In3O4P in No. 173, O vacancy defect (v_O), 2b position, (x, y, z) = (1/3, 2/3, 0.19), growth chemical potentials giving the defect its lowest E_form
functional: r²SCAN with HSE06 band edges
remark: further charges may be stable
midgap formation energy: 1.30 eV

α-Cl2Hg3S2, (100) facet, terminated by 2 Cl, with 2 Hg beneath, from the bulk band edges
functional: HSE
ionization potential: 7.81 eV

wurtzite OZn, N substituting for O paired with Cl substituting for O (N_O–Cl_O)
functional: HSE
transition level ε(+1/0) measured from the VBM: 1.06 eV
transition level ε(+1/0) measured down from the CBM: 1.48 eV

BaBi2Mg2 in No. 164, Bi self-interstitial (Bi_i)
functional: HSE
remark: further charges may be stable
transition level ε(0/−1) measured from the VBM: 0.92 eV
transition level ε(0/−1) measured down from the CBM: 0.20 eV

AsGeSe in No. 52, As vacancy defect (v_As)
functional: r²SCAN+rVV10 with HSE06 band edges
number of unpaired electrons in the +2 charge state: 1
number of unpaired electrons in the +1 charge state: 0.00
number of unpaired electrons in the 0 charge state: 1
number of unpaired electrons in the -1 charge state: 0.00
number of unpaired electrons in the -2 charge state: 1
number of unpaired electrons in the -3 charge state: 0.00

B2 AuZn in No. 221, (110) facet, AuZn-terminated, with AuZn beneath
functional: r²SCAN
surface energy: 0.90 J/m²

CsCl-type IrGa in Pm-3m, (110) surface, ending in IrGa over IrGa
functional: r²SCAN
vacuum work function: 5.05 eV

Cr2GaO8Rb in No. 12, interstitial H (H_i)
functional: HSE
transition level ε(+1/0) measured from the VBM: 1.86 eV
transition level ε(+1/0) measured down from the CBM: 1.91 eV
transition level ε(0/−1) measured from the VBM: 3.11 eV
transition level ε(0/−1) measured down from the CBM: 0.65 eV

BaH8Mg2Os in No. 131, (102) facet, terminated by a half-occupied layer of H, with Mg beneath, from the bulk band edges
functional: HSE
electron affinity χ: 2.14 eV

double perovskite Ba2MgO6Re, (110) facet, terminated by 2 O, with Ba2MgReO2 beneath
functional: r²SCAN
local moment on the rhenium atoms nearest the surface: 0.27 μ_B

BaLa2NiO5 in Immm, (011) surface, ending in half a plane of Ba over O
functional: r²SCAN+U
surface energy: 0.89 J/m²

In2OY6 in No. 225, (110) facet, terminated by a half-occupied layer of Y, with Y2In2O beneath
functional: r²SCAN
surface relaxation Δz of the outer Y atoms (relative to the slab center, outward positive): -0.33 Å

wurtzite AlN in P63mc, Al on N's site
functional: r²SCAN with HSE06 band edges
transition level ε(+1/0) measured from the VBM: 3.70 eV
transition level ε(+1/0) measured down from the CBM: 1.90 eV
transition level ε(0/−1) measured from the VBM: 4.16 eV
transition level ε(0/−1) measured down from the CBM: 1.44 eV
transition level ε(−1/−2) measured from the VBM: 4.80 eV
transition level ε(−1/−2) measured down from the CBM: 0.80 eV

MnAu4 in I4/m
functional: r²SCAN
N(EF) including spin-orbit coupling: 0.29 per eV per atom

C3O9Y2 in No. 199, (111) facet, terminated by 3 O, with 3 O, 3 O and 3 C beneath, from the bulk band edges
functional: HSE
ionization potential: 9.02 eV

InAsO4·H2O in P-1, (010) surface, ending in H (out of OH) over O, H, O (out of OH) and In, from the bulk band edges
functional: r²SCAN
electron affinity χ: 3.94 eV